First-principles data

According to hybrid DFT (HSE06), rhombohedral Cu3LiO2 (space group R-3m) has a net magnetic moment of 0.00 μB per atom.
At the DFT (r2SCAN) level, ReCuAl2 (space group Fm-3m) shows a net magnetic moment of 0.00 μB per atom.
According to DFT-PBEsol, Th2GeP (space group R-3m) has a net magnetic moment of 0.00 μB per atom.
At the DFT (r2SCAN) level, trigonal Ca3Li3As2N (space group P31m) shows a net magnetic moment of 0.00 μB per atom.
At the DFT (r2SCAN) level, β-VO(PO4) (space group Pnma) shows a net magnetic moment of 0.00 μB per atom.
At the r²SCAN+rVV10 level, Li2PdTe (space group F-43m) shows a net magnetic moment of 0.00 μB per atom.
At the DFT (r2SCAN) level, triclinic SnK2H2S3 (space group P1) shows a net magnetic moment of 0.00 μB per atom.
According to r²SCAN+rVV10, trigonal ScLiS2 (space group P-3m1) has a net magnetic moment of 0.00 μB per atom.
At the DFT (r2SCAN) level, trigonal Ga3Co2 (space group P-3m1) (remark: the magnetic order is undecided) shows a net magnetic moment of 0.26 μB per atom.
At the r²SCANh level, rhombohedral RbHIBr (space group R3m) shows a net magnetic moment of 0.00 μB per atom.
At the DFT (r2SCAN) level, Li2Pb2O5 (space group C2/m) shows a net magnetic moment of 0.00 μB per atom.
At the r²SCAN+rVV10 level, monoclinic LiClF2 (space group C2/c) shows a net magnetic moment of 0.00 μB per atom.
According to DFT (r2SCAN), cubic Tc2TiSb (space group Fm-3m) has a net magnetic moment of 0.00 μB per atom.
According to r²SCAN+rVV10, BaGeF6 (space group R-3m) has a net magnetic moment of 0.00 μB per atom.
At the DFT (r2SCAN) level, tetragonal WSi2 (space group I4/mmm) shows a net magnetic moment of 0.00 μB per atom.
At the DFT (r2SCAN) level, rhombohedral Ta2LiNaN4 (space group R-3m) shows a net magnetic moment of 0.00 μB per atom.
At the optB86b-vdW level, orthorhombic lanthanum oxide hydroxide (space group Pmn2_1) shows a net magnetic moment of 0.00 μB per atom.
According to r²SCAN+U, ilmenite-type VMnO3 (space group P-1) has a net magnetic moment of 0.00 μB per atom.
At the hybrid DFT (HSE06) level, hexagonal BeLiP (space group P6_3/mmc) shows a net magnetic moment of 0.00 μB per atom.
According to hybrid DFT (HSE06), tetragonal LiGe (space group I4_1/a) has a net magnetic moment of 0.00 μB per atom.
According to DFT (r2SCAN), tetragonal In2CdRh3 (space group P4/mmm) has a net magnetic moment of 0.00 μB per atom.
According to r²SCAN+rVV10, orthorhombic Bi3La2Ca (space group Immm) has a net magnetic moment of 0.00 μB per atom.
At the DFT (r2SCAN) level, orthorhombic CrVH3 (space group Cmme) shows a net magnetic moment of 0.00 μB per atom.
According to r²SCAN+rVV10, hexagonal Be2La (space group P6/mmm) has a net magnetic moment of 0.44 μB per atom.
At the DFT-PBEsol level, cubic PbBa7Cl16 (space group Fm-3m) shows a net magnetic moment of 0.00 μB per atom.
At the DFT (r2SCAN) level, hexagonal ZnLiSi (space group P6_3/mmc) shows a net magnetic moment of 0.00 μB per atom.
According to r²SCAN+rVV10, monoclinic PbGe2Se2S (space group Cc) has a net magnetic moment of 0.00 μB per atom.
At the DFT (r2SCAN) level, tetragonal Ga2RaO4 (space group I-4) shows a net magnetic moment of 0.00 μB per atom.
At the r²SCAN+rVV10 level, triclinic Th2Te4O11Cl2 (space group P-1) shows a net magnetic moment of 0.00 μB per atom.
At the rev-vdW-DF2 level, Sr2Bi2IBr (space group P4/nmm) shows a net magnetic moment of 0.00 μB per atom.
At the DFT (r2SCAN) level, CeIrSi2 (space group Cmcm) shows a net magnetic moment of 0.00 μB per atom.
At the r²SCAN+rVV10 level, orthorhombic Zr2BaSbTe5 (space group Imm2) shows a net magnetic moment of 0.00 μB per atom.